According to r2SCAN+rVV10, the etch step *IrF4 + *F → IrF5(g) (the Ir is an adatom, and takes F from the terrace) on Ir(111) with 8.8 F/nm² on the terrace (1.02 nm² cell) (remark: its electronic state is in doubt) has a Ir-F distance at the transition state (a bond that the reaction forms) of 2.47 Å, a Ir-F distance at the transition state (a bond that the reaction breaks, shorter of two) of 2.03 Å, a Ir-F distance at the transition state (a bond that the reaction breaks, longer of two) of 3.60 Å and a lower bound on the transition state's imaginary frequency of 144 cm-1.